Simulation summary

LuAu2In2 (I4/mmm), on the lattice of LaAu2In2
functional: AM05
density of states within about 0.2 eV of the Fermi level: 0.468 states/eV per atom

NiTiGe (P-62m)
functional: DFT-LDA
density of states within about 0.2 eV of the Fermi level: 0.675 states/eV per atom

LiO8 (C2), -0.8% biaxial strain parallel to (001)
functional: r²SCAN
density of states within about 0.2 eV of the Fermi level: 0.273 states/eV per atom
energy relative to the unstrained cell: 0.408 meV/atom
mean in-plane stress, positive in tension: -0.858 GPa

Ta2SiC (R-3m)
functional: DFT-LDA
density of states within about 0.2 eV of the Fermi level: 0.631 states/eV per atom
mean Fermi velocity: 5.291 10⁵ m/s

Pd2Tl3 (P-3m1), -2.4% biaxial strain in the (10-10) plane, other dimensions held
functional: r²SCAN+SOC
density of states within about 0.2 eV of the Fermi level: 0.269 states/eV per atom

SnLa2CaN (P4/mmm)
functional: HSE
density of states within about 0.2 eV of the Fermi level: 0.343 states/eV per atom
shear modulus (Hill average): 49.29 GPa
Young's modulus (Hill average): 120.1 GPa
elastic constant C11: 149.4 GPa
elastic constant C12: 36.53 GPa
elastic constant C13: 39.15 GPa

ordered Hf0.5Ti0.5Al (P4/mmm), shear strain of +4.5% between the [001] and [110] directions
functional: HSE
density of states within about 0.2 eV of the Fermi level: 0.561 states/eV per atom
mean Fermi velocity: 5.277 10⁵ m/s
energy relative to the unstrained cell: 12.45 meV/atom
shear stress: 5.101 GPa

PtBaTl2O4 (I-4m2)
functional: HSE03
density of states within about 0.2 eV of the Fermi level: 0.210 states/eV per atom

Y4AsP2Se (P2/m)
functional: r²SCAN+D3(BJ)
density of states within about 0.2 eV of the Fermi level: 0.208 states/eV per atom

Ir2Ni (P-3m1), constrained to the RuIr2 lattice
functional: r²SCAN
density of states within about 0.2 eV of the Fermi level: 1.010 states/eV per atom
mean Fermi velocity: 4.400 10⁵ m/s
spin polarisation near the Fermi level: -17.28 %
largest spin moment on one atom: 0.812 μB

CuMo2C (P63/mmc)
functional: MS-B86bl
density of states within about 0.2 eV of the Fermi level: 0.504 states/eV per atom

PbAl4Ni (P4/mmm)
functional: LAK
remark: doubtful: it relaxed to a cell whose proportions differ from the given one's by over 8%
density of states within about 0.2 eV of the Fermi level: 0.449 states/eV per atom

BiAuOTe (Cmme), pressurized to 1.5 GPa
functional: vdW-DF3-opt1
density of states within about 0.2 eV of the Fermi level: 0.020 states/eV per atom

Ag4PdSr (P-6m2), -2% biaxial strain parallel to (10-10)
functional: HSE
density of states within about 0.2 eV of the Fermi level: 0.274 states/eV per atom
energy relative to the unstrained cell: 7.306 meV/atom
mean in-plane stress, positive in tension: -2.752 GPa

ZnCuNiZr (F-43m), constrained to the TiNiCuZn lattice
functional: r²SCAN
density of states within about 0.2 eV of the Fermi level: 0.703 states/eV per atom
mean Fermi velocity: 3.577 10⁵ m/s
largest spin moment on one atom: 0.000 μB
Drude plasma energy (mean over directions): 4.496 eV
resistivity times mean free path, ρλ (mean over directions): 9.757 10⁻¹⁶ Ω m²

cobalt disilicide (CoSi2) (I4/mcm), pressurized to 1.5 GPa
functional: optB88-vdW
density of states within about 0.2 eV of the Fermi level: 0.349 states/eV per atom